Compound & Symmetry & System & Functional & Density of states within about 0.4 eV of the Fermi energy [states/eV per atom] \\
\hline
LaY5Al4 & P4/mmm & neutral Al vacancy (site 1 of 2), 40-atom cell & GGA-PBEsol & 0.710 \\